compound & space group & case & method & remark & result \\
\hline
KTaN$_2$ & P4/nmm & (001) surface & r2SCAN+rVV10 & - & surface formation energy 0.33 J/m2 \\
Si: the Si(001) surface with 2 Ge, 1 Sb and 1 Si added, structure a49467 & - & - & our DFT code (PBEsol) & - & ΔE vs. initial structure 0.10 eV \\
SnSe with 10^17.5 sodium dopant atoms per cubic centimetre, synthesized at 300 °C with the anion share set to 1 & - & - & VASP (PBEsol with hybrid band edges) & - & log10 p (cm^-3) 18.05; acceptor ionization energy 0.00163 eV; log₁₀ of the solute saturation concentration in cm⁻³ 19.42; supersaturation in energy terms -0.380 eV \\
LaCu$_3$Zn$_2$ & P6/mmm & (10$\bar{1}$0) surface & r2SCAN meta-GGA & - & surface formation energy 1.13 J/m2 \\
NdCdSn & Pnma & (210) surface & RPBE & - & RPBE ΔE$_{ads}$(*H) 0.07 eV; *CH$_3$ adsorption energy ΔE from RPBE 1.04 eV; H adsorption energy minus CH$_3$ adsorption energy (RPBE) -0.97 eV \\
WS$_2$ with 10^20 tantalum dopant atoms per cubic centimetre, synthesized at 900 °C with the anion share set to 0.8 & - & - & HSE06 defect energies in mass action & an upper limit & common logarithm of the compensating charge per cubic centimetre 12 \\
Ag$_9$Au$_2$Sb & C2/m & - & GGA-PBEsol & - & enthalpy of formation 0.01 eV atom⁻¹ \\
antifluorite potassium oxide & - & - & r2SCAN meta-GGA & - & bulk modulus B 32 GPa \\